- silicon, S_Si–Fᵢ, charge 0, spin 1/2, about Cs symmetry, nucleus: Si with 1 S at 2.31 Å and 3 Si at 2.33 to 2.36 Å, with the most spin, mean of 2 alike: r2SCAN on HSE06 geometries (remark: probably depends on the cell's size; sensitive to the k-mesh; the isotropic part lacks core polarization) ²⁹Si Fermi contact term -12.9 MHz, anisotropic part b of the silicon-29 hyperfine interaction (where A∥ = a + 2b) -6.85 MHz
- 4H-silicon carbide, Al_Si–O_C, 4H polytype, charge 0, spin 1/2, on the hexagonal site of C and the quasi-cubic site of Si, about C1 symmetry, nucleus: Si with 4 C at 1.87 to 1.89 Å, 2.9 Å from the atom with the most spin, the highest in isotropic coupling's size of 3 such: PBEsol on HSE06 geometries (remark: the isotropic part lacks core polarization) ²⁹Si Fermi contact term -36.8 MHz, anisotropic part b of the silicon-29 hyperfine interaction (where A∥ = a + 2b) -1.82 MHz
- beta-silicon nitride, Hf_Si–Hf_Si, charge -1, spin 1/2, about C1 symmetry, nucleus: Si with 4 N at 1.68 to 1.74 Å, 3.24 Å from the atom with the most spin: HSE (remark: the isotropic part lacks core polarization) ²⁹Si Fermi contact term -6.39 MHz, anisotropic part b of the silicon-29 hyperfine interaction (where A∥ = a + 2b) -0.55 MHz